{"formula": "UPdSb2", "sg": "P4/nmm", "xc": "DFT (LDA)", "electronic DOS in a window of about ±0.4 eV centered on the Fermi energy [states/eV per atom]": 1.854, "maximum site-projected spin moment [μB]": 1.711}